Computed values

| formula | space group | functional | result |
|---|---|---|---|
| nickel tellurite | Pnma, orthorhombic | r²SCAN+U | density 6.63 g/cc |
| CdO₂Sr | Fd-3m, cubic | r2SCAN | ΔEf -2.1 eV atom⁻¹ |